{"compound": "SiO₂", "space_group": "#141", "method": "r²SCAN", "relative energy E_rel (reference: P41212 structure) [meV per atom]": 205.1}